Q: What does RPBE give for H diffusion along the Σ9 (221)[1-10] STGB in bcc Mo (remark: the same calculation in r2SCAN missed its lab check)?
A: The energy of the substitutional H above the most stable state of H there is 0.52 eV and the energy of the interstitial H above the most stable state of H there is 0.00 eV.

Task: estimate the DFT (r2SCAN) result for H diffusion in bulk fcc Ir (remark: this method missed its lab check).
Answer: energy of the substitutional H above the most stable state of H there 0.68 eV and energy of the interstitial H above the most stable state of H there 0.00 eV